Simulation summary

MACE-MPA-0+D3(BJ) (machine-learned potential) run on LiO2Br [No. 63] (remark: without LO-TO splitting) finished: highest optical phonon frequency at Γ = 663 cm⁻¹
HSE06 run on Ni2BC [Cc] finished: calculated bandgap = 0.00 eV
r2SCAN run on TiTaNiAl5 [No. 123] finished: magnetization M = 0.17 μB/atom
HSE06+D3 run on xenon (Xe) [No. 194] finished: lowest ω_opt(Γ) (< 0 if imaginary) = 12.28 cm⁻¹